AlN, defect pair of O incorporated on the N sublattice and Si incorporated on the Al sublattice by r2SCAN meta-GGA => binding energy (positive if they attract) (O_N(+1) + Si_Al(+1) → O_N–Si_Al(+2)) -1.11 eV, binding energy (positive if they attract) (O_N(-1) + Si_Al(+1) → O_N–Si_Al(0)) 1.58 eV